First-principles data

* step 1,3-cyclohexadiene* → cyclo[CH₂CHCHCHCHCH]* + H* on Ir(111) bearing a precoverage of 2.9 PF₃ per nm², 1.03 nm² cell, chd: 1,3-cyclohexadiene: rev-vdW-DF2 carbon-hydrogen distance in the activated complex (bond being broken) 1.52 Å, abs(ν_imag) at the TS, rigid slab 782 cm-1, total net Bader charge of the adsorbed species in the TS geometry 0.00 e, zero-point energy contribution to the forward activation barrier -0.11 eV
* reaction MoCp2Cl2* → Mo(cyclo[CCHCHCHCH])CpCl2* + H* on Mo(110) precovered with 11.4 Si per nm², 1.75 nm² cell: rev-vdW-DF2 (remark: the surface itself rearranges) carbon-hydrogen distance in the activated complex (bond being broken) 1.37 Å, abs(ν_imag) at the TS, rigid slab 651 cm-1, total net Bader charge of the adsorbed species in the TS geometry -0.62 e, zero-point energy contribution to the forward activation barrier -0.19 eV